SrCaAg2As2 [P-3m1], neutral As-on-Ag antisite, 24-atom cell, from the pure elements by r2SCAN+D4 => formation enthalpy 0.92 eV
Ti₄GeC₂Bi [P6̄m2, #187], Ti_Bi[0], 32-site supercell, all Δμ = 0 relative to the elemental phases by WC (remark: doubtful: it includes the strain energy of another functional's geometry) => formation enthalpy -0.04 eV
TaW3S3Se5 [Cm], neutral Se vacancy (site 1 of 5), 24-atom cell, from the pure elements by rVV10 => formation enthalpy 3.03 eV
Nb₃Ni [Pm3̄n, #223], Nb_Ni[0], 32-site supercell, μ_Ni at the Ni-rich limit by DFT (PBEsol) => formation enthalpy 0.85 eV
HfZrO₂Se₂ [Pmm2, #25], Hᵢ[0], 24-site supercell, all Δμ = 0 relative to the elemental phases by rev-vdW-DF2 (remark: doubtful: it includes the strain energy of another functional's geometry) => formation enthalpy 0.04 eV
FeCo₂Pt [P4mm, #99], Cᵢ[0], 32-site supercell, all Δμ = 0 relative to the elemental phases by optPBE-vdW (remark: doubtful: it includes the strain energy of another functional's geometry) => formation enthalpy 1.14 eV
SnGe₇ [C2/m, #12], Ge_Sn[0], 32-site supercell, μ_Ge at the Ge-rich limit by PET-OMat-S (machine-learned potential) => formation enthalpy 0.07 eV
β-ferrous sulfate, Liᵢ[0], 48-site supercell, all Δμ = 0 relative to the elemental phases by SOGGA (remark: doubtful: it includes the strain energy of another functional's geometry) => formation enthalpy -1.34 eV